ordered Rb1.5K0.5HgPb (space group Pm) by PET-OMAD-S (machine-learned potential) → bulk modulus 11 GPa
Mg4CsSbAs2 (space group P4/mmm) by DFT-HSE06 → bulk modulus 26 GPa
HfScSb (space group P4/nmm) by DFT-r2SCAN → bulk modulus 94 GPa
ZrBa2O2Se2 (space group I4/mmm) by DFT-HSE06 → bulk modulus 67 GPa
AuRbCs4O2Se (space group P4/mmm) by SevenNet-l3i5 (machine-learned potential) → bulk modulus 20 GPa
CuRb2Cl3 (space group I4/mmm) by MACE-MPA-0 (machine-learned potential) → bulk modulus 13 GPa
TeAsCl (space group P3m1) by MACE-MPA-0+D3(BJ) (machine-learned potential) → bulk modulus 24 GPa
MgCu3 (space group Pm-3m) by SevenNet-0 (machine-learned potential) → bulk modulus 96 GPa
COTe (space group R3m) by DFT (LDA) → bulk modulus 11 GPa
Zr4HfSiN2 (space group P-6m2), on the lattice of Ti4HfSiN2 by DFT-PBEsol → bulk modulus 311 GPa
Rh2MnS4 (space group Fd-3m) by DFT-PBEsol → bulk modulus 94 GPa
Fe4NiAl5 (space group P4/mmm) by MACE-MPA-0 (machine-learned potential) → bulk modulus 153 GPa
ordered Hf1.5Ti0.5Fe (space group Amm2) by PET-OMat-S (machine-learned potential) → bulk modulus 124 GPa
AgTi6Se8 (space group R-3) by SevenNet-l3i5 (machine-learned potential) → bulk modulus 41 GPa
Ca2ZnSn2 (space group C2/m) by SevenNet-l3i5 (machine-learned potential) → bulk modulus 40 GPa
PbLa2SrO6 (space group R-3) by MACE-MPA-0 (machine-learned potential) → bulk modulus 84 GPa
InSiO3 (space group P-31m) by SevenNet-l3i5 (machine-learned potential) → bulk modulus 101 GPa
AuNi3C (space group Pm-3m), lattice parameters set to Ni3AuO values by DFT-PBEsol → bulk modulus 214 GPa
Cr2Nb2CN2 (space group Imm2) by SevenNet-0 (machine-learned potential) → bulk modulus 242 GPa
Al2Ir2Fe2MnTi (space group P-4m2) by SevenNet-l3i5 (machine-learned potential) → bulk modulus 243 GPa
ordered Ga0.25Al0.75P0.75As0.25 (space group R3m), lattice parameters set to GaAl3P3Sb values by DFT-PBEsol → bulk modulus 62 GPa
CsCrS2O8 (space group P-3) by DFT-PBEsol → bulk modulus 31 GPa
CdInBiTe (space group R3m), on the lattice of CdInSbTe by DFT (LDA) → bulk modulus 56 GPa
CuLaSTe (space group R-3m) by PET-OMat-S (machine-learned potential) → bulk modulus 57 GPa
Ir5Lu2B4 (space group Fmmm) by DFT-PBEsol → bulk modulus 236 GPa
IrCo3Ti4Sb4 (space group P-43m) by PET-OMat-S (machine-learned potential) → bulk modulus 133 GPa
PtNi2CuRu4 (space group P4mm) by DFT-r2SCAN → bulk modulus 271 GPa
Al2Ta5W (space group P-4m2) by MACE-MPA-0 (machine-learned potential) → bulk modulus 197 GPa
Pt3Co4Ni3 (space group P3m1) by EAM (force field) → bulk modulus 186 GPa
MoZr4N5 (space group R-3m) by PET-OMat-S (machine-learned potential) → bulk modulus 247 GPa
Al3CoIr2 (space group P4/mmm) by DFT-r2SCAN → bulk modulus 229 GPa
barium ruthenate (space group P21/m), lattice parameters set to SrRuO3 values by MACE-MPA-0 (machine-learned potential) → bulk modulus 175 GPa